With DFT-r2SCAN, we obtain for Lu2Mg3O6 (lutetium magnesium oxide) [Fddd, no. 70] a formation energy of -3.2 eV/atom.
With r2SCAN+rVV10, we obtain for In17GdSe9S9 [P3m1, no. 156] a calculated band gap of 0.9 eV.
Calculations on Sc7ZrAs8 (scandium zirconium arsenide) [Fm-3m, no. 225] with DFT-r2SCAN yield a net magnetic moment of 0.0 μB/atom.
Calculations on MoFe6As4 [I4mm] with DFT-r2SCAN yield a density of 6.31 g/cm³, an energy above competing phases of 166 meV/atom, a cohesive energy of 4.06 eV/atom and a states at Fermi level of 0.55 per eV per atom.
With G0W0 from r2SCAN (with r2SCAN's spin-orbit coupling added), we obtain for Hf3Ni4Sb4 (hafnium nickel antimonide) [I-42m, no. 121] a calculated least direct gap by G0W0 with spin-orbit coupling of 1.30 eV and a calculated excess of the least direct gap over the band gap by G0W0 with spin-orbit coupling of 0.28 eV.
Calculations on interstitial Cu in Nb2Mo2O11 [P21/c] with DFT-r2SCAN yield a volume that one added Cu atom takes up of 3.9 Å³ and a change of the cell's net moment with one Cu atom added of 0.00 μB.
Calculations on YAgO2 (yttrium silver oxide) [R-3m, no. 166] with DFT-HSE06 yield a calculated least direct gap of 4.36 eV and a calculated band gap with spin-orbit coupling of 3.80 eV.
With rev-vdW-DF2, we obtain for BaMgPbAs2 [R-3m] a net magnetic moment of 0.0 μB/atom.
With DFT-r2SCAN, we obtain for the (211) face of ZrSb2 (zirconium diantimonide) [I4/mcm, no. 140] a work function of 4.8 eV.
With r2SCAN+rVV10, we obtain for MgBe3Te2Se2 [Pmn21] a volume of 22 Å³/atom.
Calculations on a (011)-oriented NbTa15CuAg15O48 surface [P1, no. 1] with DFT-r2SCAN (remark: may be polar) yield a surface energy of 1.1 J/m2.
Calculations on Zn2VO4 [Imma] with DFT-r2SCAN yield a largest atomic moment of 0.77 μB, a magnetisation of 0.00 T and a lead of parallel spins over the best other order of -16 meV per magnetic atom.
With DFT-HSE06, we obtain for Ag3Si8H8I3 [P321, no. 150] a calculated band gap of 2.5 eV.
Calculations on La6TaO12 (lanthanum tantalum oxide) [R-3, no. 148] with DFT-r2SCAN yield a largest atomic moment of 0.15 μB, a magnetisation of 0.04 T, a size of the spin polarisation at Fermi level of 99 % and a lead of parallel spins over the best other order of 11 meV per magnetic atom.
Calculations on LaMgSn [Pnma] with DFT-r2SCAN yield a largest atomic moment of 0.29 μB, a magnetisation of 0.11 T, a size of the spin polarisation at Fermi level of 29 % and a lead of parallel spins over the best other order of 33 meV per magnetic atom.
With DFT-r2SCAN, we obtain for ReOsAlSi2 (rhenium osmium aluminum silicide) [I4mm, no. 107] a density of 11.55 g/cm³, an energy above competing phases of -31 meV/atom and a cohesive energy of 6.23 eV/atom.